First-principles data

triclinic Co3F9K2Rb (#1) by PBE+U → maximum local spin moment 2.820 Bohr magnetons
tetragonal Ag2CuFeO8P2 (#81), +3% [001] uniaxial strain, lateral dimensions fixed by r²SCAN+rVV10 → maximum local spin moment 3.637 Bohr magnetons
MnFe3S4 (P-42m), on the lattice of MnFe3Se4 by r²SCAN → maximum local spin moment 3.704 Bohr magnetons
cubic BaCrF6 (#225) by HSE12s → maximum local spin moment 2.043 Bohr magnetons
rhombohedral manganese(III) sulfide (Mn2S3) (#167), -0.5% (0001) biaxial strain by HSE06 → maximum local spin moment 3.464 Bohr magnetons
tetragonal Ni3O4Sr (#123) by HSE06 → maximum local spin moment 0.001 Bohr magnetons
Nb2RuIrO8 (Imm2), +0.5% biaxial strain in the (001) plane by HSE06 → maximum local spin moment 0.809 Bohr magnetons
orthorhombic AgMnTe4Ti (#74) by HISS → maximum local spin moment 4.317 Bohr magnetons
monoclinic BaCuF6Ni (#5) by LDA+U → maximum local spin moment 1.806 Bohr magnetons
monoclinic Au6CoMnNi (#8) by HSE06 → maximum local spin moment 4.456 Bohr magnetons
CsGdSe2 (P63/mmc), on the lattice of CsGdS2 by PBEsol → maximum local spin moment 6.775 Bohr magnetons
LiMnAu2 (Fm-3m), spins parallel by PBEsol → maximum local spin moment 3.874 Bohr magnetons, near-Fermi-level density of states (DOS, window half-width ≈ 0.4 eV) 0.429 states/eV per atom, spin polarisation near the Fermi level -38.05 %
tetragonal Ag2MnSe4Si (#82), in the Na2MnSiSe4 lattice by r²SCANh → maximum local spin moment 4.484 Bohr magnetons
trigonal HfMnO9Pb3Ti (#156) by mTASK → maximum local spin moment 3.146 Bohr magnetons
trigonal neptunium trihydride (NpH3) (#164), +2.4% (0001) biaxial strain by HSE06 (remark: doubtful: the result may have an error that comes from the set-up or the analysis) → maximum local spin moment 2.872 Bohr magnetons
rutile NiF2 (P42/mnm) by WC → maximum local spin moment 1.587 Bohr magnetons [experiment: ordered moment 2 μB (tetragonal, for Ni, 23 K)]
triclinic Br2CuFeI2 (#1) by PBEsol+SOC → maximum local spin moment 3.501 Bohr magnetons, highest atom-resolved orbital moment mL in absolute value 0.090 Bohr magnetons
orthorhombic As2FeLi4 (#71) by PBEsol (remark: doubtful) → maximum local spin moment 2.740 Bohr magnetons
monoclinic CaCr2O5 (#11), in the SrCr2O5 lattice by HSEsol → maximum local spin moment 1.681 Bohr magnetons
monoclinic MnSe4Ti2 (#12), UUD spin structure by PBEsol → maximum local spin moment 3.554 Bohr magnetons, relative total energy (ferromagnetic start = 0) 25.93 meV per Mn atom, near-Fermi-level density of states (DOS, window half-width ≈ 0.4 eV) 0.622 states/eV per atom, spin polarisation near the Fermi level -3.77 %
monoclinic Cl6Na2Pu (#12) by PBEsol → maximum local spin moment 3.952 Bohr magnetons
trigonal FeO6RuSr (#163), -3% (0001) biaxial strain by r²SCAN → maximum local spin moment 2.445 Bohr magnetons, ⟨σ∥⟩ (tension positive) -7.950 GPa
tetragonal CrO2Sr (#123), +2% (100) biaxial strain by PBEsol+SOC → maximum local spin moment 3.069 Bohr magnetons, highest atom-resolved orbital moment mL in absolute value 0.035 Bohr magnetons
triclinic CrRbSe4Sn (#1), ordering with P1 symmetry, 56% of pairs unlike by r²SCAN → maximum local spin moment 3.144 Bohr magnetons, ΔE vs. Pm order -8.742 meV per atom